Compound & Case & Functional & Effective coordination number (ECN) of Cd & Average bond length lav of Cd [Å] & Effective coordination number (ECN) of Hf & Average bond length lav of Hf [Å] & Effective coordination number (ECN) of O & Average bond length lav of O [Å] \\
\hline
Cd-substituted m-phase HfO2 (P21/c) with a Cd cation fraction of 6.25% and a compensating O-vacancy fraction of 3.12% & fully relaxed Hf30Cd2O62 supercell, one special quasi-random structure & r2SCAN+rVV10 & 5.7 & 2.248 & 6.6 & 2.120 & 3.4 & 2.126 \\